Simulation summary

[a fit to the RPA's screening (on r2SCAN's bands)] Br2Hg2PRb (P-4m2): inverse range of the screening = 1.14 Å⁻¹
[a fit to the RPA's screening (on r2SCAN's bands)] SiN (silicon mononitride) (Cmc2_1): inverse range of the screening = 1.34 Å⁻¹
[a fit to the RPA's screening (on r2SCAN's bands)] Ba2O6PoTi (R-3): inverse range of the screening = 1.38 Å⁻¹
[a fit to the RPA's screening (on r2SCAN's bands)] AsBeLi (P4/nmm): inverse range of the screening = 1.22 Å⁻¹
[a fit to the RPA's screening (on r2SCAN's bands)] LaOPZn (R-3m): inverse range of the screening = 1.32 Å⁻¹
[a fit to the RPA's screening (on r2SCAN's bands)] defect chalcopyrite cadmium gallium selenide (I-4): inverse range of the screening = 1.20 Å⁻¹
[a fit to the RPA's screening (on r2SCAN's bands)] Rb2TlIBr2 (P-3m1): inverse range of the screening = 1.16 Å⁻¹
[a fit to the RPA's screening (on r2SCAN's bands)] Cs2NaBiCl6 (cesium sodium bismuth chloride) (Fm-3m): inverse range of the screening = 1.22 Å⁻¹
[a fit to the RPA's screening (on r2SCAN's bands)] Br4ClNa5 (R-3m): inverse range of the screening = 1.18 Å⁻¹
[a fit to the RPA's screening (on r2SCAN's bands)] ClLaO2Pb (Cmcm): inverse range of the screening = 1.31 Å⁻¹
[a fit to the RPA's screening (on r2SCAN's bands)] ThMg2C2 (P-3m1): inverse range of the screening = 1.33 Å⁻¹
[a fit to the RPA's screening (on r2SCAN's bands)] AgRbTe (P6_3/mmc): inverse range of the screening = 1.14 Å⁻¹